Simulation summary

[r2SCAN+rVV10] NH2/NH-terminated amorphous Si3N4 (4.3 NH2/nm², 4.3 NH/nm²), reaction N-H* + MoO2Cl2 → N-MoO2Cl* + HCl at a full inhibitor layer of butanoic acid (bound by nPrCOOH + NH2* → C4H7O2* + NH3; 4.3 per nm²), less one molecule per cell,, slab cell with a surface area of 1.16 nm² (remark: one patch of a glass that a learned potential made; the slab has a lower form): reacting Mo-N distance at the transition state = 2.03 Å, reacting N-H distance at the transition state = 1.42 Å, reacting Mo-Cl distance at the transition state = 3.54 Å, reacting H-Cl distance at the transition state = 1.50 Å
[r2SCAN+rVV10] bare W(110) surface, reaction Mo(NMe2)4 → Mo(NMe2)3* + NMe2* (Mo(NMe2)4 = tetrakis(dimethylamido)molybdenum) at a full inhibitor layer of bis(dimethylamino)dimethylsilane (bound by SiMe2(NMe2)2 → SiC4H12N* + C2H6N*; 1.3 per nm²), slab cell with a surface area of 1.48 nm² (remark: the inhibitors move aside, over an unknown barrier): reacting Mo-N distance at the transition state = 2.58 Å, reacting N-W distance at the transition state = 2.56 Å